Calculated properties

According to LAK on r²SCAN geometries, an O atom (bonded to 3 Ga; 3.29 Å from the defect) at interstitial H (charge +1; as a hydroxyl; nearest metals Ga at 2.5 Å, Ga at 2.5 Å, Ga at 2.7 Å, Ga at 2.8 Å and Ga at 3.1 Å) in amorphous In-Ga oxide (In:Ga = 1:5) (remark: such values missed their lab check; a learned potential made the glass) has an oxygen-17 quadrupolar coupling C_Q of 5.15 MHz.
At the r²SCAN + a Boltzmann size-effect model level, Ni3Sn (P63/mmc) (single-crystalline, (0001) top surface, I ∥ [11-20], specularity parameter p = 0 at all surfaces) (remark: not checked against measurements; its bulk resistivity comes from a calculation that missed its lab check) shows a line resistivity at 295 K (5 nm CD, aspect ratio 1) of 62.6 μΩ·cm, a line resistivity at 295 K (10 nm CD, aspect ratio 1) of 39.9 μΩ·cm and a line resistivity at 295 K (20 nm CD, aspect ratio 1) of 28.2 μΩ·cm.
At the DFT-LDA level, wurtzite Al0.75Sc0.25N with 16.7% Gd on the cation sublattice (cell and ions relaxed to zero stress, single Al28Sc12Gd8N48 SQS cell) shows an ε⊥^S (static, E ⊥ c) of 10.94 and a static relative permittivity εr along c at constant strain of 15.04.
According to harmonic transition-state theory on r²SCAN+rVV10//rev-vdW-DF2, CH3CHCH2N(CH3)CH3* → CH3N(CH3)CH2CHCH2* + H* on Ni/Si-terminated NiSi(111) (remark: the same calculation in rev-vdW-DF2 missed its lab check on barriers) has a log10 of the forward rate constant in s⁻¹ at 200 °C of -3.6, a log10 of the forward rate constant in s⁻¹ at 300 °C of -0.7, a log10 of the forward rate constant in s⁻¹ at 400 °C of 1.4 and a log10 of the backward rate constant in site⁻¹ s⁻¹ at 300 °C and unit coverages of -3.0.
At the LAK on r²SCAN geometries level, a Zn atom (bonded to 4 O; to 5 O without the defect; 2.21 Å from the defect) at an O vacancy holding two H (charge 0; as two H on metals; the missing O was bonded to 1 In, 1 Ga and 2 Zn; nearest metals In at 1.9 Å, Ga at 2.0 Å, Zn at 2.1 Å, Zn at 2.2 Å and Zn at 3.6 Å) in a-In–Ga–Zn–O with cation ratio In:Ga:Zn = 2:1:1 (remark: such values missed their lab check; a learned potential made the glass) shows a ⁶⁷Zn quadrupole coupling constant (C_Q) of -22.2 MHz.
At the HSE06 on r²SCAN geometries level, an In atom (neighbours O at 2.00, 2.05, 2.07 and 2.11 Å; nearest metal In at 3.16 Å; 2.55 Å from the defect) at interstitial H (charge +1; as a hydroxyl; nearest metals In at 2.6 Å, In at 2.7 Å, Ga at 2.8 Å, In at 2.8 Å and Ga at 2.9 Å) in a-InGaO (In:Ga = 1:1) (remark: such values missed their lab check, which had only other elements; a learned potential made the glass) shows a ¹¹⁵In C_Q of 317 MHz and an EFG asymmetry parameter η of 0.45.
According to optB88-vdW//rev-vdW-DF2, Ta(NH)Br2* → TaNBr2* + H* on the N-terminated ε-TaN(10-11) surface (remark: the same calculation in rev-vdW-DF2 missed its lab check) has a forward activation barrier from the adsorbed reactant of 1.07 eV.
At the r²SCAN+rVV10 level, an unsupported 5-cation-layer Hf0.5Zr0.5O2 (101) slab cleaved from the monoclinic P21/c phase (alternating Hf and Zr planes, bare surfaces) (remark: not checked against measurements) shows an avg. cation Bader charge, cation layer no. 1 from higher-vacuum-level surface of 2.57 e, an avg. cation Bader charge, cation layer no. 2 from higher-vacuum-level surface of 2.64 e, an avg. cation Bader charge, cation layer no. 3 from higher-vacuum-level surface of 2.66 e, an avg. cation Bader charge, cation layer no. 4 from higher-vacuum-level surface of 2.65 e and an avg. cation Bader charge, cation layer no. 5 from higher-vacuum-level surface of 2.56 e.
According to r2SCAN meta-GGA, NiAl (CsCl prototype), Σ3 (112)[1-10] symmetric tilt grain boundary, Sn on Al site (most open Al substitutional site, solute coverage 1/0.80 nm⁻²) (remark: not checked against measurements) has an impurity segregation energy with respect to a substitutional lattice site in bulk NiAl (negative if bound) of -0.32 eV.
At the LAK on r²SCAN geometries level, an In atom (bonded to 5 O; to 6 O without the defect; 2.29 Å from the defect) at an O vacancy (charge +2; the missing O was bonded to 3 In and 1 Zn; nearest metals In at 2.3 Å, In at 2.3 Å, Zn at 2.6 Å, In at 2.6 Å and In at 3.7 Å) in a-In–Ga–Zn–O with cation ratio In:Ga:Zn = 5:1:3 (remark: such values missed their lab check, which had only other elements; a learned potential made the glass) shows a ¹¹⁵In C_Q of -123 MHz.
At the r²SCAN+rVV10//rev-vdW-DF2 level, H2 adsorbed on Al-terminated RuAl(100) precovered with 14.9 F per nm² (1.07 nm² cell) (remark: the same calculation in rev-vdW-DF2 missed its lab check on clean surfaces; the surface itself rearranges) shows an adsorption energy (negative values indicate binding) of -0.06 eV and a coverage-induced change in adsorption energy from the clean surface (positive if weaker) of -0.01 eV.
At the rev-vdW-DF2 level, Sb substituting for one Si atom at a depth of 4.4 Å in Si-terminated C54 TiSi2(111) (unit cell with a < b < c) (remark: this method missed its lab check on pure metals; the clean surface is partly reconstructed) shows a substitutional impurity formation energy (μ_Sb set by gaseous SbH3 minus 3/2 H2, μ_Si by bulk solid Si) of -0.29 eV.